DFT results

DFT (r2SCAN) run on monoclinic Ta3Rh7 [C2/m] finished: average Bader volume of Ta = 12.5 Å³, average Bader volume of Rh = 15.7 Å³
DFT (r2SCAN) run on monoclinic Ag2Zn2Al3 [P2_1/c] finished: average Bader volume of Ag = 21.6 Å³, average Bader volume of Zn = 15.8 Å³, average Bader volume of Al = 14.2 Å³
DFT (r2SCAN) run on orthorhombic CsCeF5 [Immm] finished: average Bader volume of Cs = 37.6 Å³, average Bader volume of Ce = 16.1 Å³, average Bader volume of F = 18.5 Å³
DFT (r2SCAN) run on monoclinic Nb2V2C3 [C2/m] finished: average Bader volume of Nb = 12.9 Å³, average Bader volume of V = 10.0 Å³, average Bader volume of C = 11.3 Å³